formula  symmetry  theory  G_VRH [GPa]  Young's modulus (Voigt–Reuss–Hill average) [GPa]  second-order elastic constant C11 [GPa]  second-order elastic constant C12 [GPa]  second-order elastic constant C13 [GPa]  second-order elastic constant C33 [GPa]
Mn2AlSi  I4mm  PET-OMat-S (machine-learned potential)  85.48  216.9  298.3  48.39  102.2  311.7